DFT results

Compound & Symmetry & System & Functional & Remark & Result \\
\hline
zircon-type ZrSiO$_4$ & - & bismuth atom occupying a silicon lattice site, on 1 of 8 sublattice sites & LDA & doubtful: it includes the strain energy of another functional's geometry & ΔE$_{sub}$ 9.32 eV \\
Zr$_3$Pt$_4$Sb$_4$ & #121 & neutral platinum vacancy, 33-atom supercell & DD-RSH-CAM & - & calculated largest energy gap near the Fermi level 0.865 eV; calculated HOMO-LUMO gap 0.865 eV \\
Sc$_6$Au$_5$Ga & #65 & (010) facet, 21.4 Å thick film & vdW-DF3-opt1 & doubtful & near-Fermi-level density of states (DOS, window half-width ≈ 0.2 eV) 0.758 states/eV per atom \\
La$_2$MnPt$_3$As$_4$ & #115 & neutral arsenic vacancy (site 2 of 3), 30-atom supercell & PBEsol+DMFT & not the ground state & max. long-lived d moment (PM state) 3.464 Bohr magnetons; max. instantaneous d moment 3.617 Bohr magnetons \\
Sc2NiAs & - & (010) film, about 9 Å thick (on the ordered crystal's own axes), with Pt for the outermost Ni & HSE06 & - & near-Fermi-level density of states (DOS, window half-width ≈ 0.2 eV) 0.311 states/eV per atom; DOS spin polarization near E$_F$ -21.77 %; maximum site-projected spin moment 0.171 Bohr magnetons \\
TiVO4 & Pmc21 & (010) surface, 8.7 Å film & r2SCAN & - & net magnetization 0.17 μB per atom \\
Sc$_2$NiIn$_2$Sn$_4$ & #65 & (100) facet, 8.5 Å thick film & r2SCAN & - & mean distance to the closest neighbouring atom 2.781 Å; distance between the top and bottom atomic planes of the slab 6.645 Å; minimum distance between any two atoms 2.596 Å \\
SnSeO$_5$ & #15 & - & PBEsol & - & formation enthalpy -1.03 eV atom⁻¹ \\